{"formula": "orthorhombic Ge1 La1 Pd2(201) surface", "sg": "Pnma", "xc": "r2SCAN meta-GGA", "work function Φ [eV]": 3.6}
{"formula": "rhombohedral La1 Pd1 Pt2(01-15) surface", "sg": "R-3m", "xc": "DFT (PBEsol)", "work function Φ [eV]": 3.8}
{"formula": "trigonal Co7 Ge1 Sc4(01-12) surface", "sg": "P-3m1", "xc": "r2SCAN meta-GGA", "work function Φ [eV]": 3.3}
{"formula": "MgZr2N3", "sg": "Pnma", "case": "(010) surface", "xc": "r2SCAN meta-GGA", "work function Φ [eV]": 2.3}
{"formula": "MgCuGa2", "sg": "Pnma", "case": "(110) surface", "xc": "r2SCAN meta-GGA", "work function Φ [eV]": 4.2}
{"formula": "cubic Ba1 Hg1(110) surface", "sg": "Pm-3m", "xc": "r2SCAN meta-GGA", "work function Φ [eV]": 2.5}
{"formula": "HfN2", "sg": "I4/mcm", "case": "(001) surface", "xc": "r2SCAN meta-GGA", "work function Φ [eV]": 4.8}
{"formula": "tetragonal Co1 Ni1 Sb2 Ti2(113) surface", "sg": "P-4m2", "case": "without spin polarization", "xc": "r2SCAN meta-GGA", "work function Φ [eV]": 4.2}
{"formula": "La3Al2O7", "sg": "I4/mmm", "case": "(103) surface", "xc": "r2SCAN meta-GGA", "work function Φ [eV]": 2.1}
{"formula": "hexagonal As1 C1 Th2(10-10) surface", "sg": "P6_3/mmc", "xc": "r2SCAN+rVV10", "work function Φ [eV]": 3.4}
{"formula": "hexagonal Al3 Ho1(0001) surface", "sg": "P6_3/mmc", "xc": "r2SCAN meta-GGA", "work function Φ [eV]": 4.1}
{"formula": "LaPd3Si", "sg": "Imma", "case": "(110) surface", "xc": "r2SCAN meta-GGA", "work function Φ [eV]": 4.0}
{"formula": "tetragonal Ga4 Ni1(105) surface", "sg": "I4/mmm", "case": "without spin polarization", "xc": "r2SCAN meta-GGA", "work function Φ [eV]": 4.2}
{"formula": "monoclinic C6 Hf2 N3 Ta6(001) surface", "sg": "C2/m", "xc": "r2SCAN meta-GGA", "work function Φ [eV]": 3.9}
{"formula": "orthorhombic WB (tungsten monoboride)", "sg": "Pnma", "case": "(001) surface", "xc": "r2SCAN meta-GGA", "work function Φ [eV]": 4.5}
{"formula": "Fe9Ga", "sg": "P4/m", "case": "(312) surface", "xc": "r2SCAN meta-GGA", "work function Φ [eV]": 4.1}